Computed values

compound  case  functional  remark  total electron-impact ionization cross section at 100 eV [Å²]  total electron-impact ionization cross section at 200 eV [Å²]  total electron-impact ionization cross section at 500 eV [Å²]  total electron-impact ionization cross section at 1000 eV [Å²]
gaseous BCl2(hfac)  name: dichloro(hexafluoroacetylacetonato)borane  binary-encounter-Bethe (BEB) theory on G0W0 levels//ωB97X-D3(BJ)  not checked against measurements  25.0  21.6  13.7  8.54
gaseous BH3(NHMe2)  name: (dimethylamine)trihydridoboron  binary-encounter-Bethe (BEB) theory on G0W0 levels//ωB97X-D3(BJ)  not checked against measurements  11.5  8.98  5.21  3.15
gaseous BMe2(iPr)  name: isopropyldimethylborane  binary-encounter-Bethe (BEB) theory on G0W0 levels//ωB97X-D3(BJ)  not checked against measurements  17.0  13.2  7.66  4.61
gaseous BMe2(OMe)  name: methoxydimethylborane  binary-encounter-Bethe (BEB) theory on G0W0 levels//ωB97X-D3(BJ)  not checked against measurements  12.7  10.1  5.98  3.63